Computed values

PBEsol run on tantalum tungsten carbide TaWC [P3m1, no. 156], (11-20) facet, 4.6 Å slab finished: mean nearest-neighbour (NN) spacing = 2.075 Å, z_max − z_min of the slab's atomic positions = 3.078 Å, shortest interatomic distance d_min = 2.039 Å
PBE run on Ca-Ag compound CaAg [Cmcm, no. 63], (100) facet, 6.1 Å slab finished: mean nearest-neighbour (NN) spacing = 3.011 Å, z_max − z_min of the slab's atomic positions = 4.106 Å, shortest interatomic distance d_min = 2.871 Å